Formula & Symmetry & Case & Method & QTAIM atomic charge of Zr in the ground state [e] & Change in Zr Bader charge relative to the perfect crystal [e] \\
\hline
monoclinic zirconia & #14 & substitutional Pt on the Zr site, charge -2, atom: Zr with 7 O at 1.96 to 2.30 Å, 4.1 Å from the defect & r²SCAN & 2.63 & -0.03 \\